First-principles data

compound; space group; case; measured; functional; remark; energy of formation [eV per atom]
rutile TiO2; -; -; formation enthalpy = -945 kJ/mol (rutile, 298 K); PBE; doubtful: it includes the strain energy of another functional's geometry; -3.01
Pb2SbF; P4/mmm; -; -; SevenNet-0 (machine-learned potential); -; -0.77
Y-Mo-Fe compound YMoFe11; Imm2; -; -; PBE; -; -0.02
barium calcium palladium phosphide BaCaPd4P4; I4/mmm; -; -; vdW-DF-C09; doubtful: it includes the strain energy of another functional's geometry; -0.84
ordered CuS0.5Se0.5; P3m1; -; -; MACE-MPA-0 (machine-learned potential); -; -0.16
bixbyite In2O3; -; -; formation enthalpy = -927.4 kJ/mol, or -1.922 eV/atom (298 K); optB88-vdW; doubtful: it includes the strain energy of another functional's geometry; -1.81
ZrSiO4; F-43m; -; ZrSiO4 (zircon, I41/amd): formation enthalpy = -3.5125 eV/atom; SevenNet-0 (machine-learned potential); -; -3.00
L12 NbZn3; -; -; -; PBE; -; -0.16
TiSSe; -; 2D slab; -; MACE-MPA-0 (machine-learned potential); -; -1.21
Ag-Cu-Al compound AgCu2Al; P3m1; -; -; SevenNet-l3i5 (machine-learned potential); -; -0.08
HfSi3CGe3; Pmm2; -; -; PET-OMAD-S (machine-learned potential); -; 0.09
tin tungsten telluride SnWTe8; P422; -; -; r2SCAN; doubtful: it includes the strain energy of another functional's geometry; 0.09
tin lead silicide SnPbSi; C2/m; -; -; LAK; doubtful: it includes the strain energy of another functional's geometry; 0.43
Cu2SiO4; Fd-3m; -; -; PBEsol; -; -1.41
rutile SnO2; P42/mnm; -; formation enthalpy = -580.7 kJ/mol (tetragonal, 298 K); r2SCAN; -; -1.87
Ti-Cu-In-Al compound TiCuInAl; P4mm; -; -; PBE; -; -0.17